DFT results

adsorbate-free Co (0001) facet, S atom (bonded to 3 Co of the surface) of reacted COS (split into CO (on Co) and S (on Co)), surface coverage 1.19 nm⁻²
functional: RPBE ΔSCF on r²SCAN+rVV10 geometries
remark: its lab check passed, but had no case like this; other products may be lower
EB(S 2p3/2) (EF = 0, calibrated to one experimental line): 161.02 eV

cubic (zinc-blende) ZnS(110) with a 1:1 H2S:top-layer Zn ratio, one third of the H2S split to SH + H, surface S atom (bonded to Zn, and to W of the adsorbate; accepting 2 H bonds from S; 0.2 Å below the adsorbate-free surface's top heavy atom) beside the adsorbed product of the step S-H* + WF6 → S-WF5* + HF, surface coverage 0.82 nm⁻²
functional: PBEsol ΔSCF on r²SCAN+rVV10 geometries
remark: its lab check passed, but had no case like this; the surface is metastable, as it has a lower form; the product may have lower forms; less sure, as electrons probably drifted into a level that the hole pulls down
EB(S 2p3/2) (adsorbate-free surface E_vac = 0, calibrated to one experimental line): 166.68 eV
sulfur 2p3/2 core-electron binding energy shift (ΔCEBE) from the same level in the substrate: 0.20 eV